Simulation summary

hydroxylated monoclinic HfO₂(-111) slab carrying 2.3 bridging and 2.3 terminal OH groups per square nanometer, band of the bend of OH bonded to two Hf (mixed with the Hf-O stretch of OH bonded to two Hf; the 4th highest in wavenumber of 5 such; one mode per cell) at the reacting site after the step (O)2HfCl2* + H2O → (O)2HfCl(OH)* + HCl (earlier: HfCl4 binds at O-H and loses Cl as HCl, then the grafted group loses Cl as HCl to another O-H), slab model with a cell area of 1.3 nm²
functional: r2SCAN+rVV10
remark: the product may have lower forms; less sure, as it couples to atoms that were held
assigned motion's contribution to the vibrational band: 60 %

amorphous InGaZnO4, O atom (bonded to 3 In and 1 Ga; 2.65 Å from the defect) at an O vacancy holding one H (charge +1; as H on metal; the missing O was bonded to 2 In and 1 Zn; nearest metals In at 2.0 Å, In at 2.2 Å, Zn at 2.6 Å, Ga at 3.4 Å and Ga at 3.6 Å)
functional: r²SCAN
remark: not checked against measurements; a learned potential made the glass; includes a lasting rearrangement of the glass; without the cell's charged background, about 0.2 eV higher per unit of positive charge; with the core hole its sign may differ
O 1s XPS binding energy shift (initial-state approximation) referenced to the mean of all O sites in the defect-free film: 0.25 eV
change in the atom's initial-state O 1s binding energy on introducing the defect: 0.13 eV

bare (0001) face of ruthenium, reaction CH3O3S* + H2 → MeSO3H + H* at a full inhibitor layer of methanesulfonic acid (bound by MeSO3H → CH3SO3* + ½ H2; 5.7 per nm²), 1.57 nm² periodic slab model
functional: RPBE//r2SCAN+rVV10
remark: r2SCAN+rVV10 missed its lab check on layers' densities and losses; a higher saddle may lie on the way; the reference surface relaxed to a lower form
energy barrier with respect to the adsorbed state: 1.14 eV
energy of the transition state with respect to the separated reactants: 0.98 eV

(101)-oriented α-cristobalite SiO₂ with a single-silanol surface concentration of 4.9 × 10¹⁴ cm⁻², N atom (in C8H19N2OW; bonded to C and W; one of 2 alike) of the adsorbed product of the step O-W(NtBu)2(NMe2)* + H2O → O-W(NtBu)2(OH)* + HNMe2 (earlier: W(NtBu)2(NMe2)2 binds at O-H and loses NMe2 as HNMe2), θ = 0.61 nm⁻²
functional: r2SCAN ΔSCF on r2SCAN+rVV10 geometries
remark: not checked against measurements; the product may have lower forms
core-level N 1s binding-energy shift (relative to N bonded to C and W in gaseous W(NtBu)2(NMe2)2): 0.61 eV
initial-state part of the N 1s shift (relative to N bonded to C and W in gaseous W(NtBu)2(NMe2)2): 0.97 eV
final-state (screening) part of the N 1s shift (relative to N bonded to C and W in gaseous W(NtBu)2(NMe2)2): -0.36 eV